Simulation summary

1. Y2HfGeO7 [Cm], (010) surface, 9.3 Å film: GGA-PBE ionization energy 5.8 eV
2. Mo₃WS₈, two-dimensional structure: GGA-PBE ionization energy 5.9 eV
3. BiSbSe₃ [No. 160], two-dimensional structure, 2-layer stack: PBE+D3(BJ) (remark: doubtful) ionization energy 5.3 eV
4. zincblende gallium nitride(110) surface, 7.9 Å thick film: HSE06@PBE ionization energy 6.6 eV; vs lab value: GaN (P63mc): ionisation energy 7.5 eV (p-type; sum of electron affinity and band gap)